PBEsol+D3 run on Ba2LaSbO6 [C2/m] finished: electron band mass = 0.53 m0
DFT (PBEsol) run on Cu3Au3As2 [Fmmm] finished: electron band mass = 0.12 m0
hybrid DFT (HSE06) run on AgHg2AlSe2S2 [Cm] finished: electron band mass = 0.15 m0
mTASK run on ZnSbO2I [P21/m] (remark: doubtful) finished: electron band mass = 1.02 m0
DFT (r2SCAN) run on LuTaN2O [Pmc21] finished: electron band mass = 0.66 m0
DFT (PBEsol) run on LiAg3TiSe2S2 [Cmm2] (remark: doubtful) finished: electron band mass = 1.58 m0
hybrid DFT (HSE06) run on HgZn3SeTe3 [P3m1] finished: electron band mass = 0.10 m0
hybrid DFT (HSE06) run on Cd4Hg2STe5 [P3m1] finished: electron band mass = 0.06 m0
DFT (PBEsol) run on B2NP [P-4m2] (remark: doubtful: the gap is so narrow that the bands may be inverted) finished: electron band mass = 0.23 m0
DFT (r2SCAN) run on CuInSiSe4 [I-4] finished: electron band mass = 0.19 m0
DFT (PBEsol) run on Au2ZnSiS4 [I-4] finished: electron band mass = 0.11 m0
SCAN run on RbAlO2 [I-42d] finished: electron band mass = 0.39 m0